First-principles data

| crystal | space group | system | functional | remark | result |
|---|---|---|---|---|---|
| otherwise H-terminated Si(001)-(2×1) with rebonded SB steps | - | reaction Cl* + H* → HCl(g) (recombinative desorption) at the two atoms of the upper terrace's last dimer (Si-Cl and Si-H), 4.73 nm² cell | transition-state theory on rev-vdW-DF2//r2SCAN+rVV10 | r2SCAN+rVV10 missed its lab check on barriers; a bare dimer is flat rather than buckled in some state; the products lie above the transition state | log10 of the rate constant in s⁻¹ at 400 °C -4.5; log10 of the rate constant in s⁻¹ at 600 °C -0.2; log10 of the rate constant in s⁻¹ at 800 °C 2.4; log10 of the rate constant in s⁻¹ at 1000 °C 4.2 |
| CrB-type scandium monosilicide | Cmcm, No. 63 | - | PBEsol + Boltzmann transport | the same calculation in r2SCAN missed its lab check | ρ_ph along the a axis at 295 K 43.9 μΩ cm; electrical resistivity due to phonon scattering at 295 K, current along b 28.1 μΩ cm; phonon-limited electrical resistivity along c at 295 K 8.44 μΩ cm; directionally averaged electron-phonon resistivity at 295 K 17.0 μΩ cm |
| dissociative ionization of gas-phase PbH₂ by electron impact to give PbH⁺ + H + 2e⁻ | - | - | PBE0-D3(BJ)//ωB97X-D3(BJ) | not checked against measurements | thermochemical threshold at 0 K 9.40 eV |
| gaseous Si(SiMe3)Cl3 | - | name: trichloro(trimethylsilyl)silane | binary-encounter-Bethe (BEB) theory on Hartree-Fock orbitals with an ωB97M-V threshold | not checked against measurements | σ_max (total electron-impact ionization) 23.1 Å²; electron ionization (EI) cross-section peak energy 70 eV |
| pristine (010) facet of Pnma NiSi (smallest lattice constant b) | - | Si atom (in SiH2; bonded to 2 H, and to 2 Si and Ni of the surface) of reacted SiH3 (split into SiH2 (on Ni and Si) and H (on Si)), coverage 0.89 per nm² | r2SCAN ΔSCF on r2SCAN+rVV10 geometries | not checked against measurements; the thin slab distorts; the surface is metastable, as it has a lower form; other products may be lower | Si 2p3/2 CLS relative to Si coordinated to 4 H in an isolated SiH₄ molecule, with the pre-adsorption surface work function added -2.93 eV; Si 2p3/2 BE shift due to initial-state effects, relative to Si with bonds to 4 H in SiH₄ vapor, with the adsorbate-free surface's WF added 0.84 eV; core-hole screening part of ΔE_B(Si 2p3/2) relative to Si coordinated by 4 H in SiH₄(g), with the adsorbate-free work function Φ added -3.77 eV |
| HfO₂:Mg (6.25 cat%) in the monoclinic P21/c phase with compensating V_O on 3.12% of sites | - | clamped to the polar phase's (001) plane at +2% biaxial strain, in its own lowest orientation, one quasi-random Hf30Mg2O62 cell | r2SCAN | not checked against measurements | one third of the trace of the static dielectric tensor at fixed strain 17.0; static permittivity normal to the film at fixed strain, with its long axis in the film's plane and its twofold axis in the film's plane 18.5; mean electronic dielectric constant 4.41; minimum principal static dielectric constant (clamped, constant strain) 14.8; intermediate principal value of the clamped static dielectric tensor 17.5; highest principal static k value at fixed strain 18.6 |
| SiH/Mo(110) | - | - | optB88-vdW//rev-vdW-DF2 | the same calculation in rev-vdW-DF2 missed its lab check | energy of formation from SiH₄(g) and H₂(g) -1.39 eV |
| gas-phase ion-pair formation e⁻ + SnCp → Sn⁺ + Cp⁻ + e⁻ | - | - | r2SCAN-D4//ωB97X-D3(BJ) | not checked against measurements | thermochemical threshold at 0 K 7.91 eV |
| I⁻ formation from gaseous CH₂I by electron-induced ion-pair dissociation, leaving CH₂⁺ | - | - | PBE0-D3(BJ)//ωB97X-D3(BJ) | not checked against measurements | thermochemical threshold at 0 K 10.37 eV |
| hydroxylated m-HfO₂(-111) with terminal and bridging OH coverages of 2.3 and 2.3 nm⁻² | - | Si atom (in Cl5Si2; bonded to 2 Cl and Si, and to O of the surface) of reacted Si2Cl6 (split into Cl5Si2 (on Hf and O) and Cl (on Hf)), coverage 0.76 per nm² | HSE06 ΔSCF on r2SCAN+rVV10 geometries | its lab check passed, but had no case like this; other products may be lower | binding energy E_b of the silicon 2p3/2 level with respect to the vacuum level of the surface without adsorbates (calibrated to one measured line) 107.23 eV |
| aqueous cleavage of the Zr-O bond of Zr(OH)3-OSi(OH)3 (a cluster model of a silicate of Zr) by water | - | 3 further explicit waters, in pure water, hydrolysis | ωB97M-V/SMD//B3LYP-D4 | this method missed its lab check; the metal has fewer neighbors than in many solids, so may react far more easily than its film; the metal may hold too few waters; ωB97M-V's barriers on metals are below measured ones; forms with a further bridge, which can be much lower, were left out | in vacuo electronic energy contribution to the free energy of activation at 25 °C 49.8 kJ mol⁻¹; ΔΔG‡_solv (continuum model, 25 °C) 2.9 kJ mol⁻¹; vibrational zero-point term in the activation Gibbs energy at T = 25 °C -1.8 kJ mol⁻¹; ΔH_therm contribution to ΔG‡(25 °C) -4.0 kJ mol⁻¹; −TΔS contribution to ΔG‡ at 25 °C 7.8 kJ mol⁻¹ |
| interstitial O in amorphous InGaZnO4 (cooled at 270 K/ps) | - | at a site where it rests at charge 0 as a peroxide ion, with O bonded to In at 2.16 Å, In at 2.19 Å, Zn at 2.37 Å, and O bonded to Zn at 1.96 Å, Zn at 2.06 Å | r2SCAN | a learned potential made the glass; not checked against measurements, and a related check on crystals missed; a single hole may be bound too weakly; one site in one model; a lower form of another sort isn't counted | correlation energy U -0.38 eV |
| (Ca, Zr)-codoped w-GaN with Ca on 8.33% and Zr on 8.33% of cation sites | - | (0001) film at -2% biaxial strain, one quasi-random Ga40Ca4Zr4N48 cell, single domain | LDA | not checked against measurements | e33 0.80 C/m²; e31 -0.64 C/m²; e15 -0.47 C/m²; effective piezoelectric stress coefficient e31,f of a clamped film -0.93 C/m² |
| monoclinic ordered In₀.₁₂₅Al₀.₈₇₅N | Cm, No. 8 | La atom occupying an In lattice site, an ordered alloy, with the pure elements as reservoirs | rev-vdW-DF2 with HSE06 band edges | not checked against measurements | ΔH_f (E_F = E_VBM + E_g/2) -0.09 eV; equilibrium charge state for a mid-gap Fermi level 0.00 e |
| gaseous GaMe2(NHMe) | - | name: dimethyl(methylamido)gallium | ωB97M-V without VV10//ωB97X-D3(BJ) | - | dipole moment μ 0.16 D |
| MoSi2 | I4/mmm | slip by [100] on (011), between atomic planes 0.97 Å apart, under 2% tensile biaxial strain in the plane | r2SCAN | - | magnitude of the slip vector 3.266 Å |
| a-Si₃N₄ with 4.3 NH₂/nm² and 4.3 NH/nm² | - | C atom (in C6H10; bonded to 2 C, and to Si of the surface) of reacted 3-hexyne (inserted into a surface Si-N bond), coverage 0.86 per nm² | r2SCAN+rVV10 | one small patch, and a learned potential made the glass; the surface is metastable, as it has a lower form; other products may be lower | min. C-C bond distance 1.35 Å; maximum C–C bond length 1.51 Å; interatomic distance of the C-Si bond (adsorbate to substrate) 1.85 Å; vertical distance above the highest heavy atom of the adsorbate-free surface -0.1 Å |
| vacuum-separated ZrO₂ (001) slab containing 6 cation planes and constructed from the non-centrosymmetric orthorhombic structure (space group Pca2_1) | - | polar axis c, with 2 HCl taken up on each face per 27 Å² cell, faces named by its polarization as cut | r2SCAN+rVV10 | not checked against measurements; the film left that phase as it relaxed, and what it became depends on the search | mean Bader charge of the cations in cation layer 1 from the face the polarization points toward 2.63 e; mean Bader charge of the cations in cation layer 2 from the face the polarization points toward 2.68 e; mean Bader charge of the cations in cation layer 3 from the face the polarization points toward 2.68 e; mean Bader charge of the cations in cation layer 4 from the face the polarization points toward 2.68 e; mean Bader charge of the cations in cation layer 5 from the face the polarization points toward 2.68 e; mean Bader charge of the cations in cation layer 6 from the face the polarization points toward 2.63 e |
| oxygen vacancy in amorphous In–Ga–Zn–O (In:Ga:Zn = 1:1:2) | - | 162-atom sample no. 8 | DD-PBE0 + transition-state theory with r2SCAN prefactors | a learned potential made the glass; not checked against measurements; corrected for the glass's own relaxation | log₁₀ D_eff (cm² s⁻¹) at 100 °C, accounting for trapping in charge state 0, with the Fermi level at the conduction-band minimum -24.1; log₁₀ D_eff (cm² s⁻¹) at 200 °C, accounting for trapping in charge state 0, with the Fermi level at the conduction-band minimum -19.0; log₁₀ D_eff (cm² s⁻¹) at 300 °C, accounting for trapping in charge state 0, with the Fermi level at the conduction-band minimum -15.6; log₁₀ D_eff (cm² s⁻¹) at 400 °C, accounting for trapping in charge state 0, with the Fermi level at the conduction-band minimum -13.2 |
| gaseous SiMeF | - | name: fluoro(methyl)silicon | B2GP-PLYP-D3(BJ)//ωB97X-D3(BJ) | - | adiabatic electron affinity EA_ad 0.35 eV |
| gaseous RuHCl2 | - | - | PBE0-D3(BJ) | - | μ 0.40 D; E_HOMO -8.11 eV; calculated HOMO-LUMO separation 4.14 eV; ZPE 22.1 kJ mol⁻¹; standard entropy S° at 298 K 319 J/(mol K); harmonic wavenumber of the most intense infrared absorption 426 cm-1 |
| the second transition state in the aqueous oxidation of the Ge-Si bond of GeH(SiH3)(OH)-SiH3 (a cluster model of SiGe) by H2O2 | - | 3 further explicit waters, etchant at 1 mol/L, multistep oxidation; at this point: Ge-Si breaks | ωB97M-V/SMD//B3LYP-D4 | - | Wiberg bond index (WBI) for the Ge-Si bond to the departing group 0.57; IAO partial charge of the central Ge 0.24 e; IAO charge q(Si) of the leaving atom 0.77 e |
| SiN:H (amorphous, H content 20 at.%, model Si₄₄N₆₂H₂₆) | - | one He atom | transition-state theory on PBE0-D3(BJ) on r2SCAN+rVV10 geometries | not checked against measurements; the glass is a bond-switching model; uncertain by an order of magnitude or more; a real film may be far more permeable | dilute-gas permeability at 25 °C (log10 of the value in mol/(m s Pa), median of 5 cells) -25.0; dilute-gas permeability at 200 °C (log10 of the value in mol/(m s Pa), median of 5 cells) -20.7; dilute-gas permeability at 400 °C (log10 of the value in mol/(m s Pa), median of 5 cells) -18.5 |
| N_O defect in a-In-Zn-O (In/Zn = 1/3) | - | at an O site originally bonded to In at 2.08 Å, In at 2.11 Å, Zn at 2.15 Å, In at 2.35 Å, Fermi level at the conduction band minimum, against ½N2 and ½O2 | HSE06 | a learned potential made the glass; not checked against measurements, and a related check on crystals missed; one site in one model | formation energy at charge +1 3.90 eV; formation energy at charge -1 4.05 eV |
| orthorhombic titanium disilicide (TiSi₂) | Cmcm, No. 63 | C atom occupying a Si lattice site, the 4c Si site whose nearest neighbor is Si at 2.38 Å | RPBE | not checked against measurements | formation energy relative to the most stable C site in the extreme Ti-rich limit, where a native defect has zero formation energy 0.00 eV; formation energy relative to the most stable C site in the extreme Si-rich limit, where a native defect has zero formation energy 0.69 eV; relative formation energy of C (most stable site = 0) at chemical potentials midway between the two limits 0.00 eV |
| orthorhombic palladium monosilicide (PdSi) | Pnma, No. 62 | Si-on-Pd antisite | RPBE + dilute-defect thermodynamics with r2SCAN vibrations | not checked against measurements | log10 of the equilibrium defect concentration per lattice site at 400 °C in the stoichiometric crystal -8.1; base-10 logarithm of the equilibrium number of defects per lattice site at 400 °C in off-stoichiometric material with 0.2 at.% excess palladium -15.3; base-10 logarithm of the equilibrium number of defects per lattice site at 400 °C in off-stoichiometric material with 0.2 at.% excess silicon -2.8 |
| solid Nb(C5Me5)(C7H7) (C7H7 has SMILES C1=CC=C[CH-]C=C1) | - | molecular crystal, space group Pnma, 4 formula units per primitive cell, hypothetical packing copied from the Ta analogue, an ordered model of a disordered crystal | r2SCAN-D4//rev-vdW-DF2 | the same calculation in rev-vdW-DF2 missed its lab check on differences between like compounds | E_sub (no ZPE or thermal corrections) 99.8 kJ mol⁻¹; ΔH_sub(298 K) estimated as ΔE_static − 2RT 94.8 kJ mol⁻¹; D4 London dispersion contribution to the sublimation energy (no vibrations) 64.7 kJ mol⁻¹ |
| bare TiN(100) | - | full inhibitor layer of 3-hexyne (bound by hexyne → C6H9* + ½ H2), 1.78 nm² cell, 2.8 molecules per nm² | RPBE//r2SCAN+rVV10 | r2SCAN+rVV10 missed its lab check on layers' densities and losses; its electronic state is in doubt | average ΔE of reaction per molecule 0.82 eV; reaction energy of re-inserting the least stable molecule into the layer 1.53 eV |
| clean Co(0001) surface | - | C atom (in CH3Al; bonded to 3 H and Al) of reacted AlMe2Cl (split into CH3Al (on Co), CH3 (on Co) and Cl (on Co)), coverage 1.19 per nm² | RPBE ΔSCF on r2SCAN+rVV10 geometries | its lab check passed, but had no case like this; other products may be lower; the hole is probably overscreened in this small cell | C 1s core-electron binding energy (CEBE) from E_F on a scale anchored to one measured line 283.70 eV |
| gaseous COCl2 | - | name: carbonyl chloride | ωB97M-V//ωB97X-D3(BJ) | - | vertical ionisation energy (VIE) 11.77 eV; adiabatic ionization potential 11.39 eV |
| orthorhombic Pca2₁ Hf₀.₅Zr₀.₅O₂ | - | (111) film at +1% biaxial strain, one quasi-random Hf16Zr16O64 cell, uniform polarization reversal with oxygen crossing the cation planes, through Pbcm | r2SCAN+rVV10 | this method missed its lab check; real films switch at far lower fields | homogeneous-switching coercive field from the path's steepest slope, forward 15.9 MV/cm; intrinsic coercive field for backward switching, from the steepest slope of the energy path 16.1 MV/cm |
| amorphous oxide of In and Ga in the atomic ratio 2:1 | - | Ga atom (bonded to 5 O; 3.81 Å from the defect) at an O vacancy holding one H (charge +1; as H on metal; the missing O was bonded to 2 In and 1 Ga; nearest metals Ga at 1.9 Å, In at 2.0 Å, In at 2.1 Å, Ga at 3.4 Å and In at 3.6 Å) | HSE06 on r2SCAN geometries | such values missed their lab check; a learned potential made the glass | NQCC C_Q for Ga-71 19.0 MHz |